Q: What does r2SCAN meta-GGA give for Zr4TaWTc4C5 (P4mm)?
A: The shear elastic modulus is 158 GPa and the modulus of elasticity in tension is 395 GPa.

Q: What does r2SCAN meta-GGA give for Sr2Co2ScN3 (C2/m)?
A: The ΔH_f is -0.84 eV atom⁻¹.

Q: What does GGA-PBEsol give for NbVCo (P4122)?
A: The mean atomic volume is 13.4 Å^3/atom.

Q: What does r2SCAN meta-GGA give for Nb3Ag5 (Cmmm) (remark: the magnetic order is undecided)?
A: The largest atomic magnetic moment is 0.19 μ_B, the volume magnetization μ_0M is 0.00 T, the modulus of the electron spin polarization P(E_F) is 0.00 % and the energy change from FM to the most stable non-FM ordering is -1 meV per magnetic atom.